HISS + one-dimensional multiphonon theory with HSE06 coupling gives Ag substituting for Zr in m-ZrO2 (spin state with total moment 1 μB for defect charge 0 and 0 μB for defect charge -1) (remark: one charge is never the lowest (negative U); the same atoms are lower as another defect; the host also self-traps holes; from an extrapolated curve; near or past the s-wave limit, so it only shows fast capture; such values missed their lab check badly, and real capture can be far faster) a direct multiphonon capture cross-section at 300 K (hole capture at charge -1) of 1.5e-14 cm².

RPBE//rev-vdW-DF2 predicts that the reaction Ru(cymene)(chd)* → Ru(cymene)* + chd* on Ru(10-15) precovered with 5.9 NH per nm² (1.69 nm² cell, chd: 1,3-cyclohexadiene, cymene: p-cymene) (remark: the layer rearranges into a higher form than its reference, and a lower one may exist; an adsorbate's ring lies on the surface, and has nearly left its metal; an adsorbed state may be short-lived; the search may have missed a lower arrangement of the layer; the reactant is unbound in this method, so this means little; the top lies below the separated reactants or products) has an activation barrier from the adsorbed reactant of -0.22 eV.

HSE06 ΔSCF predicts that an O atom (bonded to 3 Al at 1.77 to 1.97 Å; 2.8 Å from the defect's centre; 2.6 Å into the amorphous Al2O3 from the interface) at an O vacancy (charge 0; 4.2 Å into the amorphous Al2O3 from the interface) in a stack of bilayer of a-Al2O3 on top of a-In3GaZn2O8 (remark: atoms' shifts narrowly missed their lab check; one small model of the interface) has a core-level O 1s binding-energy shift (relative to the mean line inside the amorphous Al2O3 without the defect) of 0.05 eV.

PBEsol on r²SCAN+rVV10 geometries predicts that a free-standing (100) slab of tetragonal (P42/nmc) Hf0.5Zr0.5O2 with 8 cation layers (1 NH3 adsorbed on each side of the slab per 37 Å² cell, Hf and Zr on alternating planes, indexed to a 3.6 × 3.6 × 5.2 Å bulk cell) (remark: not checked against measurements) has an energy of the crystal that it was cut from relative to the bulk monoclinic (P21/c) phase of 106.7 meV per cation.

ωB97M-V//r²SCAN+rVV10 predicts that the reaction O-Ta(NtBu)(NEt2)2* + H2O → O-Ta(NtBu)(NEt2)(OH)* + HNEt2 (co-reactant's ligand exchange; following O-H* + Ta(NtBu)(NEt2)3 → O-Ta(NtBu)(NEt2)2* + HNEt2; the grafted Ta is bonded to one O and one OH of the surface) on hydroxylated hexagonal La2O3(0001), with 10.0 OH per nm² (1.20 nm² cell) (remark: not checked against measurements) has an adsorption energy before reaction (negative if bound) of -0.75 eV, a reaction energy (from the separated reactants to the separated products) of -0.35 eV, a reaction energy (from the separated reactants to the separated products, at the best site found) of -0.52 eV, a reaction energy (from the separated reactants to the adsorbed products, before desorption) of -0.93 eV and a desorption energy of the gaseous product of 0.57 eV.

HSE06 on r²SCAN+rVV10 geometries gives polar orthorhombic (Pca21) ZrO2 with Ta on 6.25% of the cation sites and N on 3.12% of the anion sites (zero stress, single Zr30Ta2O62N2 SQS, lowest-energy unconstrained switching path found, 32 f.u. reversed) (remark: not checked against measurements) a switching barrier of 40.6 meV per formula unit.

harmonic transition-state theory on RPBE//rev-vdW-DF2 gives *CH3CCH → *CH2CCH + *H on the Co/Si-terminated CoSi2(110) facet a log10 of the forward rate constant in s⁻¹ (200 °C) of 0.6, a log10 of the forward rate constant in s⁻¹ (300 °C) of 2.7, a log10 of the forward rate constant in s⁻¹ (400 °C) of 4.3, a log10 of the backward rate constant in s⁻¹ (300 °C, per site at unit coverages) of 8.8 and a log10 of the reaction probability per collision from the gas (300 °C) of -1.0.

BEEF-vdW on rev-vdW-DF2 geometries predicts that an ordered monolayer of the carboxylic acid C8H8O2 (R-COOH → RCOO* + H*, R = benzyl, H* on a surface anion) on bare monoclinic WO3(001) (1.84 molecules per nm², 1 per cell) (remark: this kind of calculation missed its lab check; such changes were mostly too negative; protons moved, so the layer isn't quite the equation's product) has a change in work function on coating (the step in the vacuum level, with no band bending) of -1.27 eV.

PBE0-D3(BJ)//ωB97X-D3(BJ) predicts that the pre-reaction complex of the gas-phase ligand exchange InCl3 + Ga(CH3)3 → In(CH3)Cl2 + Ga(CH3)2Cl (multiplicity = 1) (remark: not checked against measurements) has an enthalpy at 298 K relative to the separated reactants of -44.9 kJ/mol.

r²SCAN+rVV10 gives one yttrium atom adsorbed on the bare (001) face of β-phase Mo2N (remark: this method missed its lab check on barriers; the slab's magnetism may be an artefact) a hopping diffusion barrier in the easiest direction of 0.850 eV.

RPBE//r²SCAN+rVV10 gives the reaction Al* + F* + SiH4(g) → AlH* + SiH3F(g) at a top Al atom (originally bonded to 6 F) on α-AlF3(01-12) at its sixfold site (1.92 nm² cell) (remark: not checked against measurements) a reaction energy of the ligand's uptake of 0.69 eV.

r²SCAN predicts that F-43m ZnSe containing 3.4×10²⁰ cm⁻³ of Li_Zn defects (1.56% of Zn sites) (periodically repeated neutral dopants, lattice constants fixed at the undoped r2SCAN values) (remark: the same calculation in HSE06 missed its lab check) has a change from spin-orbit coupling in the optical effective mass (undoped host with as many holes in rigid bands) of 15 %.

r²SCAN on r²SCAN+rVV10 geometries predicts that a C atom (bonded to O and Co; one of 4 alike) of intact adsorbed dicobalt hexacarbonyl tert-butylacetylene on Ir(111)-(2×2)-O (θ = 1/4, fcc sites) (0.98 nm⁻² coverage) (remark: at best metastable, as a reacted form is lower) has a Bader charge of C (ground state) of 1.01 e and a range of the initial-state C 1s shifts over the like atoms (highest less lowest) of 0.09 eV.

binary-encounter-Bethe (BEB) theory on G0W0 levels//ωB97X-D3(BJ) predicts that gaseous AlFBr (name: bromofluoroaluminium) (remark: not checked against measurements) has a total electron-impact ionization cross section at 10 eV of 0.0937 Å², a total electron-impact ionization cross section at 12 eV of 0.464 Å², a total electron-impact ionization cross section at 15 eV of 1.63 Å², a total electron-impact ionization cross section at 20 eV of 3.63 Å², a total electron-impact ionization cross section at 30 eV of 6.11 Å² and a total electron-impact ionization cross section at 50 eV of 7.88 Å².

GGA-PBEsol predicts that random substitution of scandium by niobium in Al3Sc (space group Pm-3m) (Sc-site fraction 12%, overall site fraction 2.9/100) has a root-mean-square displacement of the atoms from their lattice sites of 0.02 Å and a largest principal strain against the perfect crystal at equal volume (in any cell, uncertain by up to 2 points) of 0.1 %.

r²SCAN predicts that an N dangling bond (backed by three Ga) with added F near the interface of Si3N4 on the polar faces of GaN (1.0 Å into the GaN from interface 2, the N face, (000-1), of GaN against Si3N4) (remark: one site in one model; the site was built around H, so may be tight; a lower structure may be missing; the passivant doesn't stay bonded at the defect; the defect moves or rebonds away from this site; its depth differs with its charge; not checked against measurements) has a binding energy (positive if bound) relative to interstitial F 4.9 Å into the GaN (Fermi level at mid-gap of GaN) of 2.62 eV and a binding energy (positive if bound) relative to interstitial F 4.9 Å into the GaN (Fermi level at the CBM of GaN) of 2.62 eV.